DFT results

crystal  space group  case  functional  remark  result
Fe3Pt7  C2/m  (11-1) surface  DFT (r2SCAN)  on (11−1), S next to Fe, H to Pt  activation barrier E_a for H₂S(ads) dissociation calculated with the r2SCAN functional 0.10 eV
(101) alpha-diplatinum silicide surface  -  -  DFT (r2SCAN)  on (101), next to Pt  activation barrier E_a for H₂S(ads) dissociation calculated with the r2SCAN functional 0.63 eV; r2SCAN dissociative adsorption energy of H₂S (adjacent fragments) -0.50 eV; r²SCAN transition state energy for dissociative chemisorption of H₂S -0.025 eV